Calculated properties

Zr3Ti3CoSe2 [P31m], neutral Se vacancy, 27-atom cell, from the pure elements by MACE-MPA-0 (machine-learned potential) => ΔEf 3.98 eV
Pd3Te3Se [Cm, no. 8] by rVV10 => computed electronic band gap 0.00 eV
Ca2Pd2Bi [P4/mbm] by hybrid DFT (HSE06) => electronic density of states near the Fermi level (within about 0.2 eV) 0.325 states/eV per atom
Lu2O2Se [P63/mmc, no. 194], neutral Lu self-interstitial (Lu(i)), 30-atom supercell by DFT-PBEsol (remark: doubtful: the moment doesn't fit the electron count, so bands are partly filled on this k-mesh) => total spin magnetic moment of the cell 0.633 Bohr magnetons, largest on-site spin moment 0.016 Bohr magnetons
Mg2CoWO6 [R3, no. 146], Li atom occupying a Mg lattice site (Li(Mg)) (site 1 of 2), 1 of 8 replaced by DFT-PBEsol => total spin magnetic moment of the cell 13 Bohr magnetons, largest on-site spin moment 2.633 Bohr magnetons
V8Cr [I4/mmm], (100) surface, 13.3 Å film by DFT-PBEsol => work function Φ 3.90 eV
YRh2Sn [P4/mmm, no. 123], Pb atom occupying a Sn lattice site (Pb(Sn)), 1 of 8 replaced by MACE-MPA-0 (machine-learned potential) => ΔE_sub 0.80 eV
La2CoAg(110) surface [P21/m, no. 11], film thickness 10.3 Å by DFT (LDA) (remark: doubtful: it includes the strain energy of another functional's geometry) => surface formation energy 1.06 J m-2
Fe4AsPO11 [P1] by DFT (r2SCAN) (remark: not the ground state) => largest on-site spin moment 4.185 Bohr magnetons, ΔH_mix relative to Fe4As2O11 (P-1) and Fe4P2O11 (P-1) 4.357 meV/atom
InGa3Se4Te4 [P1] by DFT-PBEsol => directional harmonic mean hole mass ⟨1/mh*⟩⁻¹ 0.240 m₀
Cr3Ge [Pm-3n, no. 223], Cd atom occupying a Ge lattice site (Cd(Ge)), 1 of 8 replaced by TM => ΔE_sub 3.34 eV
Hg2SrZnO4 [P2/m, no. 10] by DFT-PBEsol (remark: doubtful) => directional harmonic mean hole mass ⟨1/mh*⟩⁻¹ 1.159 m₀
ordered Fe5Ga0.5Al2.5 [C2, no. 5], neutral vacant Fe site (Va(Fe)) (11-fold site), 32-atom cell, chemical potentials of the pure elements by BEEF-vdW (remark: doubtful: it includes the strain energy of another functional's geometry) => ΔEf 0.93 eV
SnSbTe3 [P-1], neutral Te-on-Sn antisite, 30-atom cell by hybrid DFT (HSE06) => electronic density of states near the Fermi level (within about 0.4 eV) 0.324 states/eV per atom
ordered PbSe0.5Te0.5(010) surface [C2/m, no. 12], film thickness 17.8 Å by hybrid DFT (HSE06) => conduction band minimum below the vacuum level 3.75 eV
ScZrTi2P2 [I4mm], neutral Ti interstitial, 30-atom cell by hybrid DFT (HSE06) => electronic density of states near the Fermi level (within about 0.4 eV) 0.557 states/eV per atom